reactant complex (RC) of the protolysis Ta(CH3)3(NH2)Cl(g) + NH3(g) → Ta(CH3)3(NH2)2(g) + HCl(g), singlet spin state by ωB97X-D3(BJ) => r_Ta–Cl (bond cleaved in the reaction) 2.44 angstrom, MBO of the Ta–Cl bond that breaks in the reaction 0.89, r_H–N (bond cleaved in the reaction) 1.01 angstrom, MBO of the H–N bond that breaks in the reaction 0.96, d(Ta–N) for the bond formed by the reaction 2.37 angstrom, Ta–N Mayer BO (bond made in the reaction) 0.40
monoclinic ZrO2 in P21/c, #14, O vacancy neighboring substitutional Mg on the Zr site (V_{O}–Mg_{Zr}), charge -2, on the O site with 4 Zr at 2.15 to 2.27 Å, atom: O with 2 Zr at 2.00 to 2.09 Å and 1 Mg at 2.02 Å, 2.0 Å from the defect by PBEsol ΔSCF on r2SCAN geometries (remark: such values missed their lab check) => O 1s core-level shift relative to the same site in the perfect crystal -0.74 eV, O 1s XPS chemical shift vs. the mean of all oxygen sites in the defect-free crystal -0.97 eV
luzonite Ga3AlAs4 in P-43m, Ag on Al's site, an ordered alloy by DD-RSH-CAM => highest stable defect charge state 0.00 e, lowest stable defect charge state -2 e
ZrSiO4 in I41/amd, La on Zr's site next to interstitial H, charge +1, spin 1/2, about C1 symmetry, nucleus: Si with 4 O at 1.61 to 1.67 Å, 2.99 Å from the atom with the most spin by DD-PBE0 on HSE06 geometries (remark: this charge is never the stable one) => Voronoi spin population of the atom -0.005 electrons
Tc-doped 2H-WS2 (P63/mmc) with 4.17% of W sites substituted (7.7×10²⁰ cm⁻³), layered bulk, q = 0 dopants in a periodic supercell, cell fixed at the host r2SCAN+rVV10 lattice, dopant site mm2, spin-orbit coupling not included by TASK on r2SCAN+rVV10 geometries (remark: not checked against measurements; another form is close in energy, and other methods may prefer it) => calculated average energy of the spin-majority Tc d gap state, referenced to the valence-band maximum 0.81 eV, calculated minimum energy of the spin-majority Tc d level in the band gap, measured from the valence band maximum 0.63 eV, calculated upper band edge of the in-gap Tc d level (majority spin) above the VB edge 0.88 eV, filling of the majority-spin Tc d level in the gap 100 %, Tc contribution to the Tc d level within the band gap, majority-spin channel 34 %
Ru_Ti at the coherent C54-TiSi2(001)/O-terminated SiO2(0001) (α-quartz) interface, 0.59 nm² per solute atom, 1:1 coincidence of surface unit cells, 0.1° in-plane rotation, strain in SiO2 of -2.9% and -3.4%, a-axis shortest and c-axis longest by RPBE (remark: not checked against measurements; an idealized interface, with no sites tried inside the SiO2) => minimum segregation energy over all sites, relative to a substitutional site in bulk TiSi2 (negative if bound) -0.37 eV
formation of [Bi(H2PO4)2(H2O)4]⁺ from [Bi(H2PO4)(H2O)7]²⁺ and H2PO4⁻ with release of 3 H2O in aqueous solution, ligand, in any protonation state: phosphate by PBE0-D3(BJ)/SMD//B3LYP-D4 with 12 explicit outer waters (remark: the same calculation in ωB97M-V/SMD missed its lab check; the method's mean absolute error on like measurements is 3.3 log units) => common logarithm of the equilibrium binding constant at 25 °C 4.2
pristine RuAl(110), F atom (bonded to Al and Ru of the surface) of reacted ClF3 (split into Cl (on Al and Ru), F (on Al and Ru) and 2 × F (on Al)), surface coverage 1.00 nm⁻² by r2SCAN ΔSCF on r2SCAN+rVV10 geometries (remark: not checked against measurements; other products may be lower) => ΔE_B(F 1s) + Φ(adsorbate-free surface), relative to the average over 3 F bonded to Cl in gaseous ClF3 -4.22 eV, initial-state part of the F 1s shift (relative to F bonded to Cl in gaseous ClF3, a mean over 3 such atoms, after adding the adsorbate-free surface's work function) -1.45 eV, final-state (screening) part of the F 1s shift (relative to F bonded to Cl in gaseous ClF3, a mean over 3 such atoms, after adding the adsorbate-free surface's work function) -2.77 eV